DFT results

* tetragonal ordered Sr₀.₅Ca₀.₅Te (P4/mmm), (110) surface plane, 9.7 Å slab: PBEsol+D3(BJ) calculated band gap 1.87 eV
* monoclinic Al1 B3 N2 P2 (Cm): HSE06@PBE calculated band gap 1.70 eV